Computed values

1. Ca2Zn5Al2 (P4/mmm, No. 123): optB88-vdW calculated bandgap 0.00 eV
2. CaMgAu2Si2 (P-3m1, No. 164): mBEEF density of states N(E) averaged over approximately EF ± 0.2 eV 0.309 states/eV per atom
3. antimony trisulfide (Fddd, No. 70): mBEEF optical transition energy (median) 2.509 eV
4. NiCuAl (Imma, No. 74), at 3 GPa: r²SCAN-L density of states N(E) averaged over approximately EF ± 0.2 eV 0.503 states/eV per atom